Simulation summary

At the TASK level, substitutional As on the Ga site near the interface of Al2O3 on cation-terminated In0.5Ga0.5As(001) (depth 0.6 Å into In0.5Ga0.5As from interface 1 (top cation-terminated In0.5Ga0.5As(001)/Al2O3 interface), bonded to 2 As and 2 O) (remark: one site in one model; one charge is only metastable; not converged with the cell's size; the same calculation in HSE06 missed its lab check) shows an ε(+2/0) − E_VBM, In0.5Ga0.5As of -0.02 eV, an ε(+1/0) − E_VBM, In0.5Ga0.5As of -0.37 eV, an ε(0/-1) − E_VBM, In0.5Ga0.5As of 1.77 eV and an ε(0/-2) − E_VBM, In0.5Ga0.5As of 1.70 eV.